compound; system; theory; remark; result
low-cristobalite SiO2(101) (single-silanol coverage: 4.9 nm⁻²); "band of the bend of OH bonded to C and Hf (mixed with the wag of CH2 bonded to C and O; twist of CH2 bonded to C and O; the higher in wavenumber of 2 such; one mode per cell) at the reacting site after the step O-HfCl3* + glycol → O-HfCl2(OCH2CH2OH)* + HCl (earlier: HfCl4 binds at O-H and loses Cl as HCl), 1.6 nm² per periodic cell"; r2SCAN+rVV10; the product may have lower forms; share of the named motion in the band 45 %
(La, Ta) co-doped monoclinic Hf0.5Zr0.5O2 (P21/c) with 6.25% La and 6.25% Ta on the cation sites; in-plane lattice fixed to the polar phase's (001) plane at +2% biaxial strain, most stable orientation of this phase, one Hf14Zr14La2Ta2O64 special quasirandom structure; DFT (PBEsol); not checked against measurements; "mean static permittivity (at fixed strain) 21.2; static permittivity normal to the film (at fixed strain, with its long axis in the film's plane and its twofold axis in the film's plane) 24.5; mean optical permittivity 5.15; lowest principal static permittivity (at fixed strain) 17.4; middle principal static permittivity (at fixed strain) 21.3; highest principal static permittivity (at fixed strain) 24.8"